Simulation summary

According to HSE06, HfTaN2 (space group I41/amd) has a DOS within ~0.2 eV of EF of 0.326 states/eV per atom.

According to vdW-DF-cx, AlZn3Cd2 (space group #166) has a DOS within ~0.2 eV of EF of 0.321 states/eV per atom.

At the HSEsol level, C15 Cr2Ti (+1.5% biaxial strain parallel to (001)) shows a DOS within ~0.2 eV of EF of 0.333 states/eV per atom, an E_strain of 4.600 meV atom⁻¹ and a half-trace of the in-plane stress tensor (compression negative) of 4.073 GPa.

At the r²SCAN level, SnNi2 (space group #129) shows a DOS within ~0.2 eV of EF of 0.525 states/eV per atom.

At the vdW-DF3-opt2 level, BaZn2GeGa (space group #107) shows a DOS within ~0.2 eV of EF of 0.332 states/eV per atom.

According to HISS, VTaSi4 (space group #8) (with the lattice vectors of TaNbSi4) has a DOS within ~0.2 eV of EF of 0.395 states/eV per atom.

At the LAK level, TiBe2 (space group #191) shows a DOS within ~0.2 eV of EF of 0.568 states/eV per atom and a Fermi-surface average of vF of 4.395 10⁵ m/s.

At the LDA level, TiAgAu (space group I4mm) shows a DOS within ~0.2 eV of EF of 0.736 states/eV per atom, a Fermi-surface average of vF of 1.671 10⁵ m/s, a spin polarization ratio near the Fermi energy of 13.80 % and a max. atomic spin moment ms of 0.239 μB.

According to LAK, ScCu4In (space group F-43m) has a DOS within ~0.2 eV of EF of 0.096 states/eV per atom.

According to optB88-vdW, NiPdP (space group #189) has a DOS within ~0.2 eV of EF of 0.647 states/eV per atom.

According to HSE06, Al2Ti5 (space group #12) (P = 3 GPa) has a DOS within ~0.2 eV of EF of 0.579 states/eV per atom.

At the r²SCAN level, Al2Pt2CaMg (space group #164) shows a DOS within ~0.2 eV of EF of 0.376 states/eV per atom, a directionally averaged bare plasma frequency of 5.845 eV, an in-plane Drude plasma frequency of 6.515 eV, a c-axis Drude plasma frequency of 4.196 eV, a ⟨ρλ⟩ (orientational average) of 11.99 10⁻¹⁶ Ω m² and an in-plane ρλ product of 10.26 10⁻¹⁶ Ω m².

At the MS-PBEl level, rocksalt tantalum(IV) carbide (space group #225) shows a DOS within ~0.2 eV of EF of 0.302 states/eV per atom and a Fermi-surface average of vF of 9.860 10⁵ m/s.

At the HSE03 level, ordered Si0.5Sn0.5 (space group #166) shows a DOS within ~0.2 eV of EF of 0.153 states/eV per atom.

According to WC, Cu3Pt (space group #47) has a DOS within ~0.2 eV of EF of 0.364 states/eV per atom and a Fermi-surface average of vF of 6.567 10⁵ m/s.

At the r²SCAN level, BaLiCuSi (space group R3m) (on the lattice of BaPdCuSi) shows a DOS within ~0.2 eV of EF of 0.365 states/eV per atom, a Fermi-surface average of vF of 4.829 10⁵ m/s, a directionally averaged bare plasma frequency of 3.453 eV, an in-plane Drude plasma frequency of 3.916 eV, a c-axis Drude plasma frequency of 2.259 eV and a ⟨ρλ⟩ (orientational average) of 23.44 10⁻¹⁶ Ω m².